We ran PBE+D3 on SiCO4 [C2221] (-3.6% uniaxial strain along [001]) and found that its direction-averaged hole mass m_h (harmonic mean) is 1.892 m₀.